Calculated properties

A Ga-for-Si substitution (GaSi) in NbCoSi (P4/nmm) (1 in 8) was studied in hybrid DFT (HSE06) (remark: doubtful: it includes the strain energy of another functional's geometry), where its energy of substitution equals 1.4 eV.